DFT results

Calculations on ZnMn2CrO6 in R3 (+1.5% (0001) biaxial strain) with r2SCAN meta-GGA yield a magnetization M of 0.40 μB/atom.
With DFT-LDA, we obtain for 2H-WTe2 in P6_3/mmc a strong-absorption edge at α = 10 × 10⁴ cm⁻¹ of 1.391 eV, a reflectance at 589 nm of 47.01 %, a real refractive index (589 nm) of 4.749, a k at 589 nm of 1.672, a real refractive index (193 nm) of 1.584 and a k at 193 nm of 1.972.
With DFT (PBEsol), we obtain for ZnHfO3 in R-3 a bulk modulus B0 of 171 GPa.
With PET-OMat-S (machine-learned potential), we obtain for Mo2W2PdPt7 in Pmm2 (-0.75% (001) biaxial strain) a volume per atom of 15.2 Å3/atom.
Calculations on C3I3N3 in R-3c (P = 3 GPa) with TASK yield a computed minimum direct band gap of 2.992 eV.
Calculations on Ca2SF2 in P-3m1 with HSE06 hybrid DFT yield an a-axis lattice constant of 3.929 Å, a cell length c of 6.516 Å, a crystal density of 2.863 g/cm3 and a ⟨dNN⟩ of 2.446 Å.
With PET-OMat-S (machine-learned potential), we obtain for Ir7Ni in Fm-3m (uniaxial [110] strain of +1.5%) a volume per atom of 14.3 Å3/atom.
Calculations on BaCu2Ga in R-3m with DFT (PBEsol) yield a volume per atom of 22.1 Å3/atom.
With DFT (PBEsol), we obtain for Ti5Ru4Al in P4/mmm a volume per atom of 14.4 Å3/atom.
With PBEsol+DMFT, we obtain for CrPt5 in P4/mmm a highest long-lived on-site d-electron moment in the paramagnetic (PM) phase of 1.168 Bohr magnetons, a largest instantaneous d-electron local moment of 2.385 Bohr magnetons and a quasiparticle mass enhancement factor m*/mb of 1.401.
With DFT (PBEsol), we obtain for PdTe in Fm-3m (+0.5% (001) biaxial strain) a lowest Γ-point phonon frequency excluding acoustic modes (imaginary reported as negative) of 139.2 cm-1.
Calculations on TiNb5Ir2 in P-4m2 with DFT (PBEsol) yield a formation energy per atom of -0.48 eV per atom.
With DFT (PBEsol), we obtain for Co2Cu in P-3m1 (remark: without LO-TO splitting) a highest-frequency Γ mode without LO–TO splitting of 300 cm-1.
Calculations on In4CuO7 in C2/m with DFT-LDA yield a DOS near EF (about ±0.4 eV) of 0.092 states/eV per atom.
Calculations on LaSc3O6 in Imm2 with SCAN yield a hole effective mass mh* harmonically averaged over directions of 1.128 m0.
With DFT-LDA, we obtain for Ba2FeNbO6 in Fm-3m (remark: doubtful: it includes the strain energy of another functional's geometry) a formation energy per atom of -2.84 eV per atom.